Simulation summary

formula & symmetry & case & theory & result \\
\hline
BaAu2AlGa & Pmm2 & - & r²SCAN & density of states within about 0.2 eV of the Fermi level 0.559 states/eV per atom \\
Ti4W5 & P-3m1 & - & HSE06 & density of states within about 0.2 eV of the Fermi level 0.891 states/eV per atom \\
P4Se3 & R-3m & - & SCAN+rVV10 & density of states within about 0.2 eV of the Fermi level 0.095 states/eV per atom \\
Y2Ni4AlGe3 & P-4m2 & -3% uniaxial strain along [100] & r²SCAN & density of states within about 0.2 eV of the Fermi level 0.604 states/eV per atom; energy relative to the unstrained cell 6.892 meV/atom; uniaxial stress, positive in tension -4.648 GPa \\